{"compound": "(11-20) Zr3TaC2N2 surface", "space_group": "R-3m, no. 166", "system": "4.8 Å thin film", "method": "DFT (r2SCAN)", "avg. NN distance rNN [Å]": 2.197, "distance between the top and bottom atomic planes of the slab [Å]": 3.245, "smallest interatomic separation [Å]": 2.120}
{"compound": "Bi2PoSe2", "space_group": "R3m, no. 160", "method": "vdW-DF-C09", "isotropic shear modulus μ (Hill approximation) [GPa]": 25.29, "polycrystalline Young's modulus (Hill) [GPa]": 64.35, "stiffness matrix element C11 [GPa]": 87.73, "stiffness matrix element C12 [GPa]": 25.09, "stiffness matrix element C13 [GPa]": 34.91}
{"compound": "TiWCN", "space_group": "P3, no. 143", "method": "hybrid DFT (HSE06)", "density of states within about 0.4 eV of the Fermi energy [states/eV per atom]": 0.263}
{"compound": "(010) Ga2MnWO8 surface", "space_group": "Cmmm, no. 65", "system": "10.0 Å thin film", "method": "HSEsol", "EA [eV]": 6.37}
{"compound": "FeNiZn2", "space_group": "P4mm, no. 99", "system": "point defect v(Fe)[0], 32-atom supercell, referenced to the pure elements", "method": "DFT-PBEsol", "defect formation energy [eV]": 1.58}
{"compound": "zircon-type YAsO4", "method": "DFT (LDA)", "theoretical Eg [eV]": 3.99}
{"compound": "UPdSb2", "space_group": "P4/nmm, no. 129", "system": "point defect v(Pd)[0], 32-atom simulation cell", "method": "rVV10", "remark": "doubtful: the cells may be in different spin or electronic states, so their differences needn't come from the stated change", "density of states within about 0.4 eV of the Fermi energy [states/eV per atom]": 1.322}
{"compound": "BaMnZnSe3", "space_group": "Cmcm, no. 63", "method": "DFT-PBEsol", "remark": "not the ground state", "largest atomic spin magnetic moment [Bohr magnetons]": 4.428}
{"compound": "(001) TlFeBr3 surface", "space_group": "Pnma, no. 62", "system": "15.1 Å thin film", "method": "DFT (r2SCAN)", "largest atomic spin magnetic moment [Bohr magnetons]": 3.592}
{"compound": "CrN", "space_group": "I4/mmm", "system": "Mn substituting for Cr, 1 in 16", "method": "DFT (r2SCAN)", "remark": "doubtful: the moment doesn't fit the electron count, so bands are partly filled on this k-mesh", "theoretical energy of the lowest unoccupied state relative to the highest occupied state [eV]": 0.000}
{"compound": "In5S8", "space_group": "I-4m2, no. 119", "system": "point defect Al(In) (4-fold site), substituted fraction x = 1/10", "method": "hybrid DFT (HSE06)", "density of states within about 0.4 eV of the Fermi energy [states/eV per atom]": 0.596}
{"compound": "VFe2PdPt5", "space_group": "Fmm2", "method": "DFT (r2SCAN)", "remark": "doubtful", "net magnetic moment μ [μB per atom]": 0.67}
{"compound": "Ba2AuSe", "space_group": "Pmmn, no. 59", "method": "DFT-PBEsol", "E_f [eV per atom]": -1.27}
{"compound": "Ca2Rh3Ni", "space_group": "R-3m, no. 166", "method": "DFT-PBEsol", "density of states within about 0.4 eV of the Fermi energy [states/eV per atom]": 0.959}
{"compound": "Co2FeAl", "space_group": "Fm-3m, no. 225", "system": "vanadium atom occupying an Al lattice site, 12.5% V substitution", "method": "DFT-PBEsol", "unit-cell edge length a [Å]": 5.632, "average bond length at the dopant site (8 nearest neighbors) [Å]": 2.411, "change in average atomic volume [%]": 0.290}
{"compound": "(100) Pt5Sn surface", "space_group": "Cmmm, no. 65", "system": "10.0 Å thin film", "method": "DFT-PBEsol", "electron work function [eV]": 5.28}
{"compound": "(110) V2In surface", "space_group": "I4/mmm, no. 139", "system": "4.5 Å thin film", "method": "hybrid DFT (HSE06)", "density of states within about 0.2 eV of the Fermi energy [states/eV per atom]": 0.725}
{"compound": "B3N2P", "space_group": "I-4m2, no. 119", "method": "rev-vdW-DF2", "electron effective mass m* [m_0]": 0.43}
{"compound": "ZnCdIn2Ga2Se4Te4", "space_group": "C2, no. 5", "method": "DFT-PBEsol", "E_f [eV per atom]": -0.44}
{"compound": "Co4PtNi4", "space_group": "I4/mmm", "method": "DFT (r2SCAN)", "density of states within about 0.2 eV of the Fermi energy [states/eV per atom]": 0.837, "spin polarization near the Fermi level [%]": -66.12, "largest atomic spin magnetic moment [Bohr magnetons]": 2.014}
{"compound": "(11-20) RuPt2Au surface", "space_group": "R-3m, no. 166", "system": "6.9 Å thin film", "method": "DFT-PBEsol", "density of states within about 0.2 eV of the Fermi energy [states/eV per atom]": 1.443}
{"compound": "(100) Hf2Ni2Sn surface", "space_group": "P42/mnm, no. 136", "system": "3.5 Å thin film", "method": "DFT (r2SCAN)", "avg. NN distance rNN [Å]": 2.547, "distance between the top and bottom atomic planes of the slab [Å]": 1.844, "smallest interatomic separation [Å]": 2.496}
{"compound": "(11-20) Ag3Cu4 surface", "space_group": "R-3m, no. 166", "system": "5.5 Å thin film", "method": "DFT (r2SCAN)", "remark": "doubtful: the k-mesh, or the interpolation on it, may be too coarse", "density of states within about 0.2 eV of the Fermi energy [states/eV per atom]": 0.320}
{"compound": "(100) ZrTiGeSi3 surface", "space_group": "C2, no. 5", "system": "4.3 Å thin film", "method": "DFT (r2SCAN)", "electron work function [eV]": 4.01}
{"compound": "TaAl", "space_group": "I41/amd", "system": "(001) surface, 10.7 Å film", "method": "DFT-PBEsol", "surface energy σ [J/m²]": 2.03}
{"compound": "(100) Ca2Al3 surface", "space_group": "Fdd2, no. 43", "system": "7.6 Å thin film", "method": "hybrid DFT (HSE06)", "theoretical Eg [eV]": 0.00}
{"compound": "CaMg5La2", "space_group": "C2/m, no. 12", "system": "point defect v(Mg)[0] (next to 4 Ca and 8 Mg), 32-atom supercell, referenced to the pure elements", "method": "optB88-vdW", "remark": "doubtful: it includes the strain energy of another functional's geometry", "defect formation energy [eV]": 1.39}
{"compound": "(100) IrF4 surface", "space_group": "Fdd2, no. 43", "system": "11.7 Å thin film", "method": "DFT (r2SCAN)", "largest atomic spin magnetic moment [Bohr magnetons]": 1.423}
{"compound": "SnSe", "system": "(110)-oriented slab, ~8 Å thick, outermost Se replaced by S", "method": "AM05", "E_vac − E_VBM [eV]": 4.42}
{"compound": "Sr6TaO8", "space_group": "Fm-3m", "system": "Na substituting for Sr, 1 in 12", "method": "DFT (r2SCAN)", "unit-cell edge length a [Å]": 10.11, "average bond length at the dopant site (6 nearest neighbors) [Å]": 2.604, "change in average atomic volume [%]": -1.996}
{"compound": "NiSeS", "space_group": "R-3m, no. 166", "method": "HSE06+D3(BJ)", "theoretical Eg [eV]": 0.00}
{"compound": "K2SrZn2S4", "space_group": "C2/m, no. 12", "system": "point defect O(S) (3-fold site), substituted fraction x = 1/24", "method": "r2SCAN+D3(BJ)", "remark": "doubtful: it includes the strain energy of another functional's geometry", "energy of substitution [eV]": -0.34}